Calculated properties

Mg4AuGaSi(101) (P4/mmm, tetragonal) | r2SCAN | specific surface energy 0.8 J/m^2
YW4C4(110) (I4/m, tetragonal) | r2SCAN | specific surface energy 2.2 J/m^2
NbMo(310) (Pm-3m, cubic) | r2SCAN | specific surface energy 3.1 J/m^2
CsGaS2-mC16(010) (C2/c, monoclinic) | r²SCAN+rVV10 | specific surface energy 0.2 J/m^2
HfZrCu(111) (Fmmm, orthorhombic) | r2SCAN | specific surface energy 1.8 J/m^2
IrTeSe (Pnma), (001) surface | r²SCAN+rVV10 | specific surface energy 0.8 J/m^2
K2PdP2(041) (Cmcm, orthorhombic) | r²SCAN+rVV10 | specific surface energy 0.4 J/m^2
YInSn2 (P4/mmm), (111) surface | PBEsol | specific surface energy 0.6 J/m^2